First-principles data

With PBEsol, we obtain for a freestanding sheet of Nb<sub>2</sub>Mo<sub>2</sub>O<sub>11</sub> [No. 166] (1 layer) (remark: doubtful: it includes the strain energy of another functional's geometry) a formation energy of -2.22 eV per atom. With HSE06, we obtain for RbLiHgF<sub>6</sub> [No. 149] a theoretical band gap of 0.00 eV. Calculations on In incorporated on the Pb sublattice (InPb) (site 4 of 4) in MgPb<sub>4</sub>S<sub>2</sub>Se<sub>3</sub> [No. 8] (1 in 12) with r2SCAN yield a lattice constant a of 7.234 Å, a lattice constant b of 4.177 Å, a lattice constant c of 17.54 Å, a mean distance from the doped site to its 6 nearest neighbours of 2.928 Å and a change in volume per atom of -0.993 %. With MS-PBEl, we obtain for Mg4In4Ga [Cm] (remark: doubtful: it includes the strain energy of another functional's geometry) a formation energy of -0.10 eV per atom. Calculations on Ga incorporated on the Au sublattice (GaAu) in Au<sub>2</sub>In<sub>3</sub>Sb [No. 115] (1 in 8) with r²SCAN+SOC yield a density of states within about 0.4 eV of the Fermi level of 0.347 states/eV per atom. With vdW-DF3-opt2, we obtain for a neutral Cd vacancy (site 4 of 8) in Cd8Se5Te3 [Pm] (32-atom cell) a theoretical widest gap near the Fermi level of 0.336 eV and a theoretical gap between filled and empty levels of 0.000 eV. With LDA, we obtain for Ga incorporated on the Zn sublattice (GaZn) (6-fold site) in Cu<sub>2</sub>ZnO<sub>4</sub> [No. 160] (1 in 4) a density of states within about 0.4 eV of the Fermi level of 0.762 states/eV per atom. With PBEsol, we obtain for Sc<sub>4</sub>Cu<sub>4</sub>Al<sub>4</sub>InSn<sub>3</sub> [No. 71] a volume of 17.4 Å³ per atom. Calculations on F substituting for O in BNbO4 [F-43m] (1 in 16) with r2SCAN yield a net spin moment of the cell of 1 μB and a largest spin moment on one atom of 0.151 μB. With optB86b-vdW, we obtain for ZrInSeS [No. 160] a density of states within about 0.2 eV of the Fermi level of 0.498 states/eV per atom and a mean Fermi velocity of 4.394 10⁵ m/s. With PBEsol, we obtain for FeZrAs2 [P4/nmm] a density of states within about 0.4 eV of the Fermi level of 0.629 states/eV per atom. Calculations on a (100) surface slab of CaSn<sub>4</sub>Se<sub>6</sub> (about 9 Å thick (on the ordered crystal's own axes), with Te for the outermost Se) with HSEsol yield a density of states within about 0.2 eV of the Fermi level of 0.252 states/eV per atom. Calculations on the (010) surface of Y<sub>6</sub>C<sub>2</sub>N [No. 12] (7.1 Å film) with PBEsol yield a work function of 2.87 eV. Calculations on a freestanding sheet of HfSn<sub>2</sub>S<sub>6</sub> with sX-LDA yield an ionization energy of 7.52 eV. Calculations on a sheet of In3GaTe2Se2 [Pm] (1 layer) with LDA (remark: doubtful) yield an electron affinity of 4.75 eV. Calculations on Ca substituting for Sn in Au5Sn [R32] (1 in 4) with PBEsol (remark: doubtful) yield a substitution energy of -1.60 eV. With r2SCAN, we obtain for a (110) surface slab of BaY<sub>2</sub>Ag<sub>3</sub> (about 8 Å thick (on the ordered crystal's own axes), with Sr for the outermost Ba) a density of states within about 0.2 eV of the Fermi level of 0.992 states/eV per atom. Calculations on hexagonal NbB<sub>2</sub> with LDA yield a density of states within about 0.4 eV of the Fermi level of 0.332 states/eV per atom. With r2SCAN, we obtain for the (110) surface of CsCl-type NpAs [No. 221] (7.3 Å film) a magnetic moment of 2.01 μB per atom. Calculations on K<sub>3</sub>Ta<sub>2</sub>NbO<sub>9</sub> [No. 65] with DD-RSH-CAM yield a theoretical widest gap near the Fermi level of 4.200 eV and a theoretical gap between filled and empty levels of 4.200 eV. With HSE06, we obtain for the (11-20) surface of MgGa [No. 187] (6.3 Å film) (remark: doubtful) a density of states within about 0.2 eV of the Fermi level of 0.371 states/eV per atom. With r2SCAN, we obtain for CaSnZnCdO4 [#6] an electron effective mass of 0.42 electron masses. Calculations on alpha-CuP<sub>2</sub>O<sub>4</sub>H<sub>4</sub> with LDA+U yield a largest spin moment on one atom of 0.678 μB. With r²SCAN+SOC, we obtain for the (100) surface of CaRhBi [No. 62] (10.9 Å film) a work function of 3.95 eV.